Computed values

Crystal	Symmetry	Case	Method	Remark	Result
WSeTe	No. 12	two-dimensional structure, 1 layer thick	r²SCAN+D3(BJ)	-	density of states N(E) averaged over approximately EF ± 0.2 eV 0.235 states/eV per atom
CaCu4Zn2	-	(101) thin film, thickness ≈ 8 Å, indices referred to the ordered cell	DFT (PBEsol)	-	density of states N(E) averaged over approximately EF ± 0.2 eV 0.431 states/eV per atom
NiCuZnAl	No. 99	(110)-oriented surface, 6.1 Å thick	r²SCAN+rVV10	doubtful	density of states N(E) averaged over approximately EF ± 0.2 eV 0.355 states/eV per atom
FeIrPt6	I4/mmm	(100) surface, 3.9 Å film	HISS	-	density of states N(E) averaged over approximately EF ± 0.2 eV 0.531 states/eV per atom; DOS spin polarization near EF -11.82 %
CrMn2Ni	No. 225	(110)-oriented surface, 4.0 Å thick	DFT (r2SCAN)	-	density of states N(E) averaged over approximately EF ± 0.2 eV 0.754 states/eV per atom; DOS spin polarization near EF -18.13 %; highest spin magnetic moment among all atomic sites 4.029 μ_B
Ta3V2C5	-	(100) thin film, t_film ≈ 9 Å, surface ∥ parent {211}_cubic, outermost Ta → W	hybrid DFT (HSE06)	-	density of states N(E) averaged over approximately EF ± 0.2 eV 0.303 states/eV per atom
Ba5Mg	No. 123	(110)-oriented surface, 6.1 Å thick	DFT (r2SCAN)	doubtful	density of states N(E) averaged over approximately EF ± 0.2 eV 1.356 states/eV per atom
SrIr2SnSb	P4/nmm	-	r²SCAN-L	-	density of states N(E) averaged over approximately EF ± 0.2 eV 0.581 states/eV per atom
Ta3WMo2	No. 123	(101)-oriented surface, 9.1 Å thick	hybrid DFT (HSE06)	-	density of states N(E) averaged over approximately EF ± 0.2 eV 0.625 states/eV per atom
Zr2CoS4	No. 8	(010)-oriented surface, 5.4 Å thick	hybrid DFT (HSE06)	-	density of states N(E) averaged over approximately EF ± 0.2 eV 0.130 states/eV per atom; DOS spin polarization near EF -29.60 %; highest spin magnetic moment among all atomic sites 2.030 μ_B
SrMgTiPt2	I-4m2	(100) surface, 6.4 Å film	r²SCAN+SOC	-	density of states N(E) averaged over approximately EF ± 0.2 eV 0.712 states/eV per atom
La3Al4Ge2	No. 12	(010)-oriented surface, 4.3 Å thick	v2-sregTM	-	density of states N(E) averaged over approximately EF ± 0.2 eV 0.571 states/eV per atom